Calculated properties

compound	symmetry	method	unit cell dimension a [Å]	unit-cell edge length b [Å]	c [Å]	lattice angle β of the conventional cell [°]
monoclinic CsMnSn3O8	Pc, No. 7	PBE+U	10.65	3.263	14.98	134.6